[RPBE//r²SCAN+rVV10] clean Mo(110), reaction C2H3O* → CH3* + CO* at a full inhibitor layer of acetic acid (bound by AcOH → C2H3O* + O* + ½ H2; 3.9 per nm²), surface cell area 1.54 nm² (remark: r2SCAN+rVV10 missed its lab check on layers' densities and losses; the products may lie far above their lowest places): reaction energy (to the adsorbed products) = 1.06 eV
[rev-vdW-DF2] dissociation of adsorbed C2H6 into 2 adsorbed CH3 on Ru(0001) (remark: not checked against measurements): reaction energy (each species adsorbed separately) = -0.49 eV